DFT results

MACE-MPA-0 (machine-learned potential) run on Au2 Ti1 in I4/mmm, #139, (100) face, 5.1 Å thick finished: surface energy γ = 1.53 J m⁻²
optB86b-vdW run on In1 Sb1 in Pmmn, #59, (010) face, 9.1 Å thick finished: DOS within ~0.2 eV of EF = 0.716 states/eV per atom
HSE06@PBE run on ordered GeSe0.5Te0.5 in P21/m, #11, two-dimensional crystal, layer number N = 1 finished: calculated band-gap energy = 0.88 eV
r2SCAN+D3(BJ)-ATM run on As1 Nb1 Si1 in P4/nmm, #129, (100) face, 5.2 Å thick finished: surface energy γ = 2.31 J m⁻²
PBE run on Co1 Ni1 Si4 in R-3m, #166, neutral nickel on the silicon site (4-fold site), 24-atom supercell finished: average nearest-neighbor outward relaxation at the defect site = 0.069 Å, displacement d_max of the most displaced host atom = 0.071 Å
PBE run on N4 Nb3 P2 Ta3 in P1, #1 finished: mean interatomic distance between nitrogen and its 6 nearest neighbouring atoms = 2.336 Å
PBE run on Ga2AsSb in Pmc21 finished: shear modulus (VRH average) = 32.47 GPa, VRH Young's modulus = 80.46 GPa, Voigt-Reuss-Hill Poisson ratio ν_VRH = 0.239, empirical Vickers hardness estimate = 4.903 GPa, longitudinal sound velocity vl (polycrystalline) = 4.261 km s⁻¹, vt (polycrystal) = 2.495 km s⁻¹
r²SCAN run on In2GaP3 in I-4m2, (100) surface, 6.1 Å film finished: ionization potential = 5.37 eV